First-principles data

compound; space group; case; theory; remark; result
H4Pb2CuO4Cl2; P4mm; Br substituting for Cl (1-fold site), 1 in 4; WC; -; computed gap between filled and empty levels 0.112 eV
V₃O₇; Pmmn; neutral vanadium-site vacancy (v_V) (7-fold site), 40-atom cell; HSE06+D3(BJ); -; "computed gap between filled and empty levels 1.186 eV; net spin moment of the cell 1 μB; largest spin moment on one atom 0.906 μB"
ordered Sn₀.₀₆₂₅Ge₀.₁₈₇₅Si₀.₇₅; P1; neutral germanium-site vacancy (VGe) (site 1 of 3), 48-atom cell; MS0; -; computed gap between filled and empty levels 0.000 eV
tetragonal AgInSe₂; -; -; BEEF-vdW; -; computed gap between filled and empty levels 0.000 eV
HfTi₇Al₂N₆; P3m1; -; DFT (PBEsol); -; computed gap between filled and empty levels 0.000 eV
Ag2CdGeTe4; I-42m; -; DFT-LDA; -; computed gap between filled and empty levels 0.000 eV
NaBiF₆; R-3; lithium substitutional on sodium (LiNa), 1 in 4; DSH; -; computed gap between filled and empty levels 9.221 eV
Cs₇Fe₄F₁₅; P2₁/c; gallium substitutional on iron (GaFe) (site 1 of 2), 1 in 8; DFT (PBEsol); -; computed gap between filled and empty levels 0.000 eV
MgZr₃O; Pm-3m; -; DFT (PBEsol); -; computed gap between filled and empty levels 0.000 eV
Hg3ZnS2Se2; Pmm2; -; WC; -; computed gap between filled and empty levels 0.000 eV
Ga4P3Sb; Amm2; Ge substituting for P (site 1 of 2), 16.7% Ge; DFT (PBEsol); -; computed gap between filled and empty levels 0.000 eV
LiTlZnSe₂; P3m1; arsenic substitutional on selenium (AsSe) (next to 1 Li and 3 Zn), 1 in 12; HSE06 hybrid DFT; -; computed gap between filled and empty levels 0.000 eV
YCo3O6; C2/m; Mn substituting for Co (site 1 of 2), 1 in 9; HSE06 hybrid DFT; -; "computed gap between filled and empty levels 2.548 eV; net spin moment of the cell 4 μB; largest spin moment on one atom 3.731 μB"
MgV₂ZrO₆; R3; titanium substitutional on vanadium (Ti_V) (site 1 of 2), 1 in 8; HISS; -; "computed gap between filled and empty levels 2.500 eV; net spin moment of the cell 15 μB; largest spin moment on one atom 2.345 μB"
W₂MoS₆; P1; chlorine substitutional on sulfur (ClS) (site 5 of 6), 1 in 24; M06-SX; -; "computed gap between filled and empty levels 1.099 eV; net spin moment of the cell 1 μB; largest spin moment on one atom 0.561 μB"
Zn₂Sn₂P₃Sb; C2; neutral zinc-site vacancy (VZn), 32-atom cell; optB86b-vdW; -; computed gap between filled and empty levels 0.093 eV
Ba₂GeBi₂; C2/m; calcium substitutional on barium (CaBa) (10-fold site), 1 in 12; r2SCAN+D3(BJ)-ATM; -; computed gap between filled and empty levels 0.000 eV
Rb₃KNa₂Bi₂; P3m1; tin substitutional on bismuth (SnBi) (site 1 of 2), 1 in 8; DFT (PBEsol); doubtful: the moment doesn't fit the electron count, so bands are partly filled on this k-mesh; computed gap between filled and empty levels 0.000 eV
RbPS₃; Immm; neutral sulfur on the phosphorus site (SP), 40-atom cell; DD-r2SCANH; -; "computed gap between filled and empty levels 2.503 eV; net spin moment of the cell 1 μB; largest spin moment on one atom 0.251 μB"
Sb₄S₃SeTe₂; R3m; iodine substitutional on sulfur (IS) (site 2 of 3), 16.7% I; DFT-LDA; -; computed gap between filled and empty levels 0.000 eV
wurtzstannite Cu₂HgGeS₄; -; selenium substitutional on sulfur (SeS) (site 2 of 3), 1 in 16; DFT (PBEsol); -; computed gap between filled and empty levels 0.043 eV
LiSc₂RuO₆; P2₁/c; titanium substitutional on scandium (TiSc), 1 in 8; DFT (PBEsol); not the ground state; computed gap between filled and empty levels 0.000 eV
Ga₃Al₂BAs₆; P3m1; neutral gallium on the arsenic site (GaAs) (site 5 of 6), 48-atom cell; HSE06 hybrid DFT; -; computed gap between filled and empty levels 0.000 eV
Hg3Se2Cl2; I213; As substituting for Se, 1 in 8; PBEsol+D3(BJ); -; computed gap between filled and empty levels 0.286 eV